Compound & Symmetry & Theory & Remark & Debye temperature from elastic constants [K] \\
\hline
wurtzite zinc polonide & - & DFT-LDA & - & 151.7 \\
K2In2IBr5 & P1 & GGA-PBEsol & - & 117.5 \\
Li2Sc2SiS6 & Cc & HSE & - & 299.4 \\
Ca4SSe3 & Cmmm & r²SCAN & - & 367.2 \\
disodium diselenide (NaSe) & Cmce & r²SCAN & doubtful: it relaxed to a cell whose proportions differ from the given one's by over 8% & 185.6 \\
Ta2NbW5 & Cmmm & r²SCAN & - & 323.7 \\
BiTlSeTe & P-6m2 & r²SCAN & - & 154.1 \\
LaBiFe2O6 & Pmn21 & MACE-MPA-0 (machine-learned potential) & - & 419.8 \\